DFT results

Ce5Cu2Th2O16 [Fddd] | r2SCAN+U | crystallographic density Dx 7.69 g/cm3 | ΔE vs. competing phases 65 meV/atom
NaLiAl3SbTe4 [Imm2] | r2SCAN+rVV10 | crystallographic density Dx 3.96 g/cm3 | ΔE vs. competing phases 37 meV/atom | cohesive energy (E_coh) 3.35 eV per atom
InGa2F9 [P321] | r2SCAN | crystallographic density Dx 4.65 g/cm3 | ΔE vs. competing phases 25 meV/atom | cohesive energy (E_coh) 4.18 eV per atom
Cs2SiSb2 [Ibam] | r2SCAN+rVV10 | crystallographic density Dx 4.23 g/cm3 | ΔE vs. competing phases 42 meV/atom | cohesive energy (E_coh) 2.84 eV per atom
KSc21Te32 [P2/m] | r2SCAN+rVV10 | crystallographic density Dx 4.98 g/cm3 | ΔE vs. competing phases 49 meV/atom | cohesive energy (E_coh) 4.54 eV per atom
Ag4TiSn3Te8 [R-3m] | r2SCAN | crystallographic density Dx 7.06 g/cm3 | ΔE vs. competing phases 51 meV/atom | cohesive energy (E_coh) 3.01 eV per atom | N(EF) 0.24 per eV per atom
MgCO3 [Pnma] | r2SCAN+rVV10 | crystallographic density Dx 2.96 g/cm3 | ΔE vs. competing phases 45 meV/atom | cohesive energy (E_coh) 5.82 eV per atom; vs experiment: MgCO3 (R-3c): density 3.05 g/cm³, cohesive energy 5.648 eV per atom
Rb3Li2CuSb2 [R-3m] | r2SCAN+rVV10 | crystallographic density Dx 3.99 g/cm3 | ΔE vs. competing phases 103 meV/atom | cohesive energy (E_coh) 2.37 eV per atom
NaY2Al7C7 [P-6m2] | r2SCAN | crystallographic density Dx 3.60 g/cm3 | ΔE vs. competing phases 36 meV/atom | cohesive energy (E_coh) 5.51 eV per atom
Y7Co6Al5 [Pmc21] | r2SCAN | crystallographic density Dx 5.33 g/cm3 | ΔE vs. competing phases 58 meV/atom | cohesive energy (E_coh) 4.46 eV per atom | N(EF) 0.67 per eV per atom
AlB2 [P6/mmm] | r2SCAN | crystallographic density Dx 3.19 g/cm3 | ΔE vs. competing phases 18 meV/atom | cohesive energy (E_coh) 5.36 eV per atom | N(EF) 0.12 per eV per atom; vs experiment: density 3.16 g/cm³
Li2MnC [P6/mmm] | r2SCAN | crystallographic density Dx 2.71 g/cm3 | ΔE vs. competing phases 207 meV/atom | cohesive energy (E_coh) 3.36 eV per atom | N(EF) 0.21 per eV per atom
Hf2Te [P4/nmm] | r2SCAN | crystallographic density Dx 10.56 g/cm3 | ΔE vs. competing phases 14 meV/atom | cohesive energy (E_coh) 5.57 eV per atom | N(EF) 0.56 per eV per atom
Mo4ZnSnB4 [C222] | r2SCAN | crystallographic density Dx 7.85 g/cm3 | ΔE vs. competing phases 118 meV/atom | cohesive energy (E_coh) 5.50 eV per atom | N(EF) 0.38 per eV per atom
Pr3Y2Pt3 [P63/mcm] | r2SCAN | crystallographic density Dx 9.54 g/cm3 | ΔE vs. competing phases 44 meV/atom | N(EF) 1.02 per eV per atom
Co2BeSi [Fm-3m] | r2SCAN | crystallographic density Dx 6.85 g/cm3 | ΔE vs. competing phases -53 meV/atom | cohesive energy (E_coh) 4.96 eV per atom | N(EF) 0.28 per eV per atom
Li2MnTe2 [P-3m1] | r2SCAN | crystallographic density Dx 4.58 g/cm3 | ΔE vs. competing phases 82 meV/atom | cohesive energy (E_coh) 3.06 eV per atom
SmRh2Si2 [I4/mmm] | r2SCAN | crystallographic density Dx 8.24 g/cm3 | ΔE vs. competing phases -94 meV/atom | N(EF) 0.46 per eV per atom
Na5InTe3 [P21/c] | r2SCAN+rVV10 | crystallographic density Dx 3.67 g/cm3 | ΔE vs. competing phases 80 meV/atom | cohesive energy (E_coh) 2.65 eV per atom
Cu3Nb7O19 [P21] | r2SCAN+U | crystallographic density Dx 5.52 g/cm3 | ΔE vs. competing phases 22 meV/atom
W12C12H [P-6m2] | r2SCAN | crystallographic density Dx 15.48 g/cm3 | cohesive energy (E_coh) 7.72 eV per atom | N(EF) 0.085 per eV per atom
TlSe-type TlInTe2 | r2SCAN | crystallographic density Dx 6.99 g/cm3 | ΔE vs. competing phases -72 meV/atom | cohesive energy (E_coh) 2.75 eV per atom
OsW17S36 [Amm2] | vdW-DF3-opt2 | crystallographic density Dx 7.69 g/cm3 | ΔE vs. competing phases 41 meV/atom | N(EF) 0.11 per eV per atom
Sn3GeTe4 [R3m] | r2SCAN+rVV10 | crystallographic density Dx 6.25 g/cm3 | ΔE vs. competing phases 19 meV/atom | cohesive energy (E_coh) 3.27 eV per atom